DFT results

r²SCAN predicts that a (110) slab of Mg-Pt-Cu-In compound MgPtCuIn (No. 216) (4.5-Å-thick slab) has a calculated bandgap energy of 0.00 eV.
HSE predicts that ScMoO2 (R-3m) has an electronic density of states near the Fermi level (within about 0.2 eV) of 0.350 states/eV per atom and an average band velocity magnitude at E<sub>F</sub> of 6.371 10⁵ m/s.
r²SCAN predicts that the neutral arsenic vacancy (V<sub>As</sub>) (site 5 of 7) in In<sub>6</sub>Ga<sub>2</sub>As<sub>7</sub>Sb (No. 8) (48-atom supercell, referenced to the pure elements) (remark: doubtful) has a ΔE<sub>f</sub> of 2.76 eV.
r²SCAN gives K<sub>2</sub>CdGeSe<sub>2</sub>S<sub>2</sub> (No. 5) an electron effective mass of 0.54 m_0.
r²SCAN gives O substituting for Cl (1-fold site) in PtTeCl2 (P21/m) (1 in 16) a total spin moment per cell of 1 Bohr magnetons and a largest local magnetic moment (spin contribution) of 0.268 Bohr magnetons.
r²SCAN predicts that a (100) slab of Th-Zn compound ThZn<sub>4</sub> (No. 139) (6.3-Å-thick slab) has an electron work function of 3.99 eV.
GGA-PBEsol predicts that a substitutional chromium impurity at the titanium site (Cr<sub>Ti</sub>) (site 1 of 2) in HfTi<sub>2</sub>NbN<sub>4</sub> (hafnium titanium niobium nitride) (No. 99) (1-in-8 replacement) (remark: doubtful) has a total spin moment per cell of 1.402 Bohr magnetons.
GAM predicts that a (110) slab of Ta-W-Mo compound Ta<sub>3</sub>WMo<sub>2</sub> (No. 123) (9.0-Å-thick slab) has a calculated bandgap energy of 0.00 eV.
HSE predicts that a (110) slab of SrV<sub>3</sub>O<sub>8</sub> (strontium vanadium oxide) (No. 12) (9.3-Å-thick slab) has a CBM depth below vacuum of 3.97 eV.
N12 predicts that Cs<sub>2</sub>PbCl<sub>6</sub> (cesium lead chloride) (No. 164) has a calculated min. direct gap of 1.623 eV.
MACE-MPA-0 (machine-learned potential) predicts that TmMn2Ge2 (I4/mmm) has a V/N of 16.6 Å³ per atom.
HSE06+SOC predicts that a substitutional silver impurity at the calcium site (Ag<sub>Ca</sub>) in CaMgSc<sub>4</sub>O<sub>8</sub> (calcium magnesium scandium oxide) (No. 160) (1-in-4 replacement) has a calculated widest DOS gap near the Fermi level E<sub>F</sub> of 2.630 eV, a calculated energy gap between occupied and unoccupied states of 1.905 eV, a total spin moment per cell of 0.993 Bohr magnetons, a largest local magnetic moment (spin contribution) of 0.455 Bohr magnetons and a maximum magnitude of the site-projected orbital moment of 0.073 Bohr magnetons.
r²SCAN predicts that the Ta-Au compound Ta<sub>5</sub>Au (No. 65) has a volumetric mass density of 17.20 g/cc, a mean nearest-neighbour (NN) spacing of 2.807 Å, an a-axis length of 4.633 Å, a unit-cell parameter b of 13.48 Å, a unit cell dimension c of 3.407 Å and a mean Ta–neighbor distance (8 nearest neighbors) of 2.844 Å.
optPBE-vdW gives a neutral Pd interstitial in BaPdBiSb (P21/m) (32-atom cell) an electronic density of states near the Fermi level (within about 0.4 eV) of 0.401 states/eV per atom.
PET-OMAD-S (machine-learned potential) predicts that a substitutional indium impurity at the gallium site (In<sub>Ga</sub>) (next to 2 Co and 3 Ga) in La-Co-Ga compound LaCoGa<sub>6</sub> (No. 123) (1-in-24 replacement) has a ΔE<sub>sub</sub> of 0.32 eV.
MACE-MPA-0 (machine-learned potential) gives Ga<sub>4</sub>BNP<sub>4</sub> (No. 8) a V/N of 16.9 Å³ per atom.